Calculated properties

Br6CsGe2Rb (space group #123) by vdW-DF-cx (remark: doubtful: it includes the strain energy of another functional's geometry) → formation enthalpy -1.44 eV atom⁻¹